Calculated properties

formula, case, functional, remark, "total energy minus the energies of bulk wurtzite (B4, P63mc) and isolated H2O at 0 K [meV per cation]"
(11-20) slab in vacuum with 10 cation layers cleaved from bulk wurtzite ZnO (space group P6_3mc), 4 H2O adsorbed on each surface per 29 Å² cell, one-shot HSE06 on r2SCAN+rVV10 orbitals and geometries, not checked against measurements, -104.6
a free-standing (10-10) film of 6 cation layers cut from wurtzite (P63mc) GaN, "2×1 cell, with 1 H2O taken up on each face per 33 Å² cell", r2SCAN+rVV10, not checked against measurements, 134.9